First-principles data

In1 La1 Mg1 Sc1 in Imm2 by HSE06 hybrid DFT → volume 27 Å^3/atom